RPBE//r2SCAN+rVV10 predicts that the etch step (*Si)GeH(OH)2 + HF(g) → *SiH + GeHF(OH)2(g) (HF breaking the last Ge-Si back bond) on Si(111) whose top-layer Si atoms each carry one H (surface unit cell of 1.15 nm²) (remark: not checked against measurements) has a reactant adsorption energy before reaction (negative means binding) of -0.25 eV, a reaction energy from the separated reactants to the separated products of -0.53 eV, a reaction energy before product desorption, relative to the separated reactants of -0.37 eV and a desorption energy of the gaseous reaction product of -0.16 eV.
HSE06-D3(BJ)//r2SCAN+rVV10 with a ωB97M-V cluster correction predicts that the etch step (*O)2SiF2 + COF2(g) → (*O)SiF3 + *OCOF (COF2 breaking the Si-O back bond; once the site has reacted with 1 HF) on α-cristobalite SiO2(101) with 4.9 F per nm² (1.63 nm² cell) (remark: not checked against measurements) has an E_ads of the reactant (negative if bound) of -0.22 eV and a reaction energy from separated reactants to product of -0.07 eV.
RPBE//r2SCAN+rVV10 gives the reaction O-H* + SiCl4 → O-SiCl3* + HCl (first ligand exchange) on hydroxylated α-Al2O3(0001), with 15.3 bridging OH per nm² (1.37 nm² cell) (remark: not checked against measurements) a reactant adsorption energy (negative if bound) of 0.21 eV, a reaction energy from separated reactants to separated products of 0.50 eV and a reaction energy ΔE, separated reactants → separated products, at the most favorable site found of 0.33 eV.
rev-vdW-DF2//r2SCAN+rVV10 gives the ligand transfer F* + Al(CH3)3 → CH3* + AlF(CH3)2, which hands CH3 to the added Al atom (originally bonded to 5 F) on alpha-AlF3 (01-12) slab with one surplus AlF3 formula unit on the surface (surface unit cell of 1.92 nm²) (remark: not checked against measurements) a reactant adsorption energy before reaction (negative means binding) of -1.62 eV, a reaction energy from the separated reactants to the separated products of -0.38 eV, a reaction energy before product desorption, relative to the separated reactants of -2.25 eV and a desorption energy of the gaseous reaction product of 1.87 eV.